DFT results

With HSE06, we obtain for the (V$_\text{B}$–Si$_\text{B}$) defect complex in cubic BN (charge +1, spin 3/2, about Cs symmetry, nucleus: B with 4 N at 1.52 to 1.57 Å, 4.13 Å from the atom with the most spin, mean of 2 alike) (remark: in a test radical the isotropic part was over 25% off the all-electron value) an isotropic hyperfine parameter a for ¹¹B of -6.73 MHz and a ¹¹B anisotropic hyperfine constant b (A∥ = a + 2b) of 1.11 MHz.